crystal  system  functional  remark  Fermi level, counted upwards from the conduction band minimum, at which the ion takes two electrons and parts into a neutral O vacancy and a distant ion (charge +1) [eV]
O-site Cl dopant in a-InGaZnO4  O site, original bond lengths Ga–O 1.90 Å, Zn–O 2.13 Å, In–O 2.18 and 2.25 Å  HISS  a learned potential made the glass; not checked against measurements; one site in one model; includes a lasting rearrangement of the glass  0.54